Simulation summary

[DFT-LDA] CaYAgIn [F-43m], lead substitutional on indium, 1 in 8 (remark: doubtful: it includes the strain energy of another functional's geometry): ΔE_sub = -0.34 eV
[vdW-DF-cx] Sc2Ni6Si, thin (100)-oriented layer, about 8 Å thick (on the ordered crystal's own axes), with Co for the outermost Ni: magnetization M = 0.25 μ_B/atom
[r2SCAN meta-GGA] Cu2ZnSiSSe3 [P1], neutral vacant copper site, 40-atom cell: average displacement of first-nearest-neighbor atoms away from the defect site = -0.095 Å, largest displacement of a host atom = 0.133 Å
[r2SCAN meta-GGA] ScCuAg4 [R3m]: calculated density = 8.581 g cm⁻³, mean NN distance = 2.723 Å, a-axis length = 5.419 Å, cell length c = 12.33 Å, average distance between Cu and its 6 nearest neighbours = 2.582 Å, average distance between Ag and its 6 nearest neighbours = 2.764 Å